DFT results

1. O$_4$TiV in #119, -1% biaxial strain in the (110) plane: GGA-PBEsol lattice constant a 3.744 Å, lattice constant c 9.269 Å, density 4.162 g/cm³, mean distance to the nearest neighbour 1.906 Å, shortest distance from V to its first shell of neighbours 1.899 Å, longest distance from V to its first shell of neighbours 1.919 Å
2. Bi$_2$FeO$_6$Sc in #146, +3% biaxial strain in the (0001) plane: GGA-PBEsol volume 13.4 Å³ per atom
3. ordered Ga$_{0.5}$Al$_{0.5}$N in #160, +1% biaxial strain in the (0001) plane: PET-MAD-S 1.6 (machine-learned potential) energy relative to the unstrained cell 3.267 meV/atom, mean in-plane stress, positive in tension 4.681 GPa
4. Pd3Ir2NiSi3 in Pm: GGA-PBEsol energy of formation -0.62 eV per atom